DFT results

* WTa3S3Se5 (No. 6): PBE+D3(BJ) theoretical band gap 0.00 eV
* ordered AlAs0.5P0.5 (No. 156): GW (G0W0 from LDA) theoretical band gap 2.20 eV
* Ba2TiPbO6 (No. 123): r2SCAN theoretical band gap 0.19 eV
* AgO4I (No. 121), -1% (001) biaxial strain: HSE06 theoretical band gap 1.60 eV [observed: unstrained AgO4I (I41/a): band gap 1.69 eV (direct)]